Simulation summary

When Pt4PdCo7 (P-1) is calculated with DFT (PBEsol), the mass per unit volume is 14.40 g cm⁻³, the average nearest-neighbour interatomic distance is 2.530 Å, the a is 5.183 Å, the unit-cell parameter b is 5.775 Å, the lattice parameter c is 5.854 Å and the mean distance d_avg of the 12 nearest atoms from the Co site is 2.595 Å.